Computed values

Crystal & Space group & Theory & Volume [Å³/atom] \\
\hline
triclinic AlGa$_{3}$Te$_{6}$ & P1, triclinic & HSE06 & 32.4 \\
triclinic Cl$_{4}$I$_{4}$Pb$_{3}$Sn & P1, triclinic & LDA & 32.5 \\